Computed values

We ran r²SCAN on ZrFe2P2 in P-3m1 (remark: With all its spins parallel, the crystal lies 65 meV per spin above this order in r2SCAN, which is far more than in the model. So its spins don't follow the model, and none of these values can be relied on) and found that its avg. spin mag. moment per Fe (own + induced) is 2.03 Bohr magnetons. We ran r²SCAN on RhPdPt2 in P4/mmm and found that its avg. spin mag. moment per Rh (own + induced) is 1.1 Bohr magnetons, its avg. spin mag. moment per Pd (own + induced) is 0.31 Bohr magnetons and its avg. spin mag. moment per Pt (own + induced) is 0.38 Bohr magnetons.